Simulation summary

HfZrPd4In2 in No. 187, (11-20) face, 8.9 Å film by PBEsol -> density of states within about 0.2 eV of the Fermi level 0.720 states/eV per atom
Rb2TiF5 in No. 71 by PBEsol -> lattice constant a 4.015 Å, lattice constant b 6.305 Å, lattice constant c 11.66 Å, density 3.531 g/cm³, mean distance to the nearest neighbour 2.162 Å, mean distance from Ti to its 6 nearest neighbours 1.974 Å
Ga7P3As2Sb2 in P1, neutral Ga vacancy (site 1 of 7), 28-atom cell, from the pure elements by HSE06 (remark: doubtful: it includes the strain energy of another functional's geometry) -> formation energy 3.10 eV
B11 TiAu in P4/nmm, Ag substituting for Ti, 1 in 16 by r²SCAN -> lattice constant a 3.344 Å, lattice constant c 6.050 Å, mean distance from the doped site to its 14 nearest neighbours 3.018 Å, change in volume per atom 0.513 %